Calculated properties

rhombohedral Fe₂Ba₂O₇ (space group R3m, no. 160) was studied in r²SCAN, where its mass per unit volume equals 4.74 g/cm^3, its energy relative to the most stable decomposition products equals 377 meV/atom, its crystal binding energy relative to isolated atoms equals 4.71 eV atom⁻¹ and its density of states at the Fermi level equals 0.30 per eV per atom.
tetragonal CuRh₂Np (space group P4/mmm, no. 123) was studied in r²SCAN, where its mass per unit volume equals 13.22 g/cm^3, its energy relative to the most stable decomposition products equals -29 meV/atom, its crystal binding energy relative to isolated atoms equals 5.28 eV atom⁻¹ and its density of states at the Fermi level equals 0.55 per eV per atom.
trigonal Al₂SrSi₂ (space group P3̄m1, no. 164) was studied in r²SCAN, where its mass per unit volume equals 2.90 g/cm^3, its energy relative to the most stable decomposition products equals -65 meV/atom and its density of states at the Fermi level equals 0.08 per eV per atom.
When Zn3Sb2 (orthorhombic) is measured, the density is 6.33 g/cm³. Within r²SCAN+rVV10, tetragonal Zn₃Sb₂ (trizinc diantimonide) (space group P4₂/nmc, no. 137) is found to have a mass per unit volume of 6.02 g/cm^3, an energy relative to the most stable decomposition products of 46 meV/atom, a crystal binding energy relative to isolated atoms of 2.13 eV atom⁻¹ and a density of states at the Fermi level of 0.03 per eV per atom.
Within r²SCAN, Ba2SrMoO6 (space group C2/m) is found to have a mass per unit volume of 5.84 g/cm^3, an energy relative to the most stable decomposition products of -16 meV/atom and a crystal binding energy relative to isolated atoms of 5.72 eV atom⁻¹.
orthorhombic AgHf (space group Cmcm, no. 63) was studied in r²SCAN, where its mass per unit volume equals 12.07 g/cm^3, its crystal binding energy relative to isolated atoms equals 4.52 eV atom⁻¹ and its density of states at the Fermi level equals 0.892 per eV per atom.
Within revTPSS, orthorhombic In₄AgCa (space group Cmcm, no. 63) is found to have a mass per unit volume of 6.99 g/cm^3 and a density of states at the Fermi level of 0.30 per eV per atom.
Within r²SCAN+rVV10, BaIn2Te4 (space group Cccm) is found to have a mass per unit volume of 5.49 g/cm^3, an energy relative to the most stable decomposition products of -56 meV/atom and a crystal binding energy relative to isolated atoms of 3.44 eV atom⁻¹.